Calculated properties

According to r²SCAN+rVV10, an unsupported 5-cation-layer HfO2 (101) slab cleaved from the centrosymmetric orthorhombic Pbcn phase (pristine surface, indexed using lattice parameters 4.9, 5.7 and 5.2 Å) (remark: not checked against measurements) has a polar displacement of the cations relative to the anions in the film's middle (in-plane magnitude) of 0.062 Å and a polar displacement of the cations relative to the anions in the film's middle (out-of-plane magnitude) of 0.000 Å.
According to r²SCAN+rVV10, a free-standing (110) slab of tetragonal (P42/nmc) ZrO2 with 6 cation layers (hkl in the 3.6 × 3.6 × 5.2 Å cell setting, 2 NH3/26 Å² adsorbed on each face) (remark: not checked against measurements; it may have no barrier to the lower form; only metastable) has a polar displacement of the cations relative to the anions in the film's middle (in-plane magnitude) of 0.023 Å and a polar displacement of the cations relative to the anions in the film's middle (out-of-plane magnitude) of 0.000 Å.
According to r²SCAN+rVV10, a free-standing (100) film of 7 cation layers cut from antipolar orthorhombic (Pbca) Hf0.5Zr0.5O2 (indexed on a 10.0 × 5.2 × 5.1 Å cell, Hf and Zr in alternate planes, bare) (remark: not checked against measurements) has a polar displacement of the cations relative to the anions in the film's middle (in-plane magnitude) of 0.022 Å and a polar displacement of the cations relative to the anions in the film's middle (out-of-plane magnitude) of 0.004 Å.